First-principles data

AlMo2W (P4_2/mmc, tetragonal) was studied in r2SCAN, where its elastic tensor component C11 equals 473 GPa, its elastic tensor component C12 equals 140 GPa, its elastic tensor component C13 equals 124 GPa, its elastic tensor component C33 equals 496 GPa, its elastic tensor component C44 equals 114 GPa and its elastic tensor component C66 equals 122 GPa. Cs2LiCuCl6 (I4/mmm) was studied in r2SCAN+rVV10 shifted to the HSE06 gap, where its computed absorption threshold measured from the band-gap energy equals 0.13 eV, its lowest photon energy with direct absorption coefficient α_dir ≥ 10 μm⁻¹ equals 1.70 eV and its ideal PCE at 0.5 μm absorber thickness (direct transitions only) equals 26.1 %. Bi3O4Cl (C2/c) was studied in r2SCAN shifted to the HSE06 gap, where its zero-frequency electronic refractive index equals 2.21, its high-frequency relative permittivity equals 4.89, its n at 589 nm equals 2.30, its long-wavelength birefringence equals 0.030, its birefringence at 589 nm equals 0.030 and its Abbe number (νd) equals 20. Within r2SCAN, AgBa2Mg16 (R3m, rhombohedral) is found to have an incompressibility of 33 GPa. Within r2SCAN+rVV10, AsIn3Se6 (P-1, triclinic) is found to have an elastic tensor component C44 of 15.8 GPa, an elastic tensor component C55 of 15.1 GPa, an elastic tensor component C66 of 4.7 GPa, an elastic tensor component C14 of 0.0 GPa, an elastic tensor component C15 of -0.4 GPa and an elastic tensor component C16 of -2.6 GPa. Within r2SCAN, Rh6TiW (P-6m2, hexagonal) is found to have an atomic volume of 14.0 Å^3/atom. Mg3Rh4Y (P4/mmm, tetragonal) was studied in r2SCAN, where its density of states at the Fermi level equals 0.47 per eV per atom. AlCuIr2Zn2Zr3 (Amm2, orthorhombic) was studied in r2SCAN, where its plasma frequency equals 3.53 eV, its Fermi velocity vF (rms) equals 3.70 ×10⁵ m/s, its resistivity–mean free path product (ρλ) equals 16.8 ×10⁻¹⁶ Ω m², its lowest Drude plasma frequency equals 2.14 eV, its highest plasma frequency ωp in any direction equals 5.25 eV and its ρλ product along the best axis equals 8.16 ×10⁻¹⁶ Ω m². Within r2SCAN, Sc6Co2Rh (Immm) is found to have a nearest-neighbour Co–Co distance of 2.10 Å, a NN Sc–Co separation of 2.51 Å and a NN Sc–Rh separation of 2.69 Å. Co7Ge6Hf4 (Im-3m, cubic) was studied in r2SCAN, where its atomic volume equals 14.0 Å^3/atom. FeGeMn2N (P4/mmm, tetragonal) was studied in r2SCAN, where its ε″ (interband, 0.5 eV) equals 45, its ε″ (interband, 0.75 eV) equals 36, its ε″ (interband, 1 eV) equals 37, its ε″ (interband, 1.25 eV) equals 33, its ε″ (interband, 1.5 eV) equals 28 and its ε″ (interband, 2 eV) equals 19. ordered BaIn0.5Ga3.5 (P-4m2, tetragonal) was studied in r2SCAN, where its Ba 5p orbital occupancy per atom equals 5.9, its occupied Ba 5p band center relative to the Fermi level equals -13.80 eV, its In 5s orbital occupancy per atom equals 1.1, its occupied In 5s band center relative to the Fermi level equals -5.78 eV, its In 5p orbital occupancy per atom equals 2.1 and its occupied In 5p band center relative to the Fermi level equals -3.55 eV.